DFT results

- Sr2HfTiO6 in No. 87, +2.4% biaxial strain in the (001) plane: DFT (PBEsol) (remark: doubtful) orientationally averaged effective hole mass (harmonic average) 1.649 m0, E(ε) − E(0) 13.28 meV atom⁻¹
- Ga3Al2P4As in No. 8, +3% uniaxial strain along [001]: DFT (PBEsol) orientationally averaged effective hole mass (harmonic average) 0.245 m0, E(ε) − E(0) 8.268 meV atom⁻¹, σ_uniaxial (tensile > 0) 4.337 GPa
- BST50 in No. 123: DFT (PBE) (remark: doubtful) orientationally averaged effective hole mass (harmonic average) 1.180 m0
- spinel hafnium(IV) nitride: GLLB-SC (remark: doubtful) orientationally averaged effective hole mass (harmonic average) 0.877 m0